FeRhGa2 [P4/mmm] by r2SCAN → magnetic moment per atom 0.00 μ_B/atom
orthorhombic Co1 Cr2 Ni6 [Fmmm] by r2SCAN → magnetic moment per atom 0.48 μ_B/atom
triclinic Gd1 Mo16 O44 [P1] by r2SCAN+U → magnetic moment per atom 0.13 μ_B/atom
tetragonal Al1 Au5 Mn1 [P4/mmm] by r2SCAN → magnetic moment per atom 0.00 μ_B/atom
FeCo2CuN [P4/mmm] by r2SCAN → magnetic moment per atom 1.17 μ_B/atom
triclinic Ag2 H1 O14 P4 Rb3 [P-1] by r2SCAN → magnetic moment per atom 0.00 μ_B/atom
tetragonal Co1 Hf2 Zr1 [P4/mmm] by r2SCAN → magnetic moment per atom 0.29 μ_B/atom
monoclinic Na2 Np1 Pb3 Se6 [C2/m] by r2SCAN+rVV10 → magnetic moment per atom 0.00 μ_B/atom
V9Mn4Ru11 [Cmmm] by r2SCAN → magnetic moment per atom 0.00 μ_B/atom
monoclinic Pu2 Rb3 Se6 Tl1 [C2/m] by r2SCAN+rVV10 → magnetic moment per atom 0.67 μ_B/atom
MnFe3B4 [Pmm2] by r2SCAN → magnetic moment per atom 1.04 μ_B/atom
CeScS3 [Pnma] by r2SCAN → magnetic moment per atom 0.00 μ_B/atom